{"compound": "Si dangling bond (backed by three N) with added Cl near the interface of SiO2 on Si3N4", "system": "6.8 Å into the amorphous Si3N4 from interface 1", "method": "TASK", "remark": "one site in one model; shallow levels aren't counted; a lower structure may be missing", "Fermi-level-independent charge state in the band gap of amorphous Si3N4 [e]": 0.00}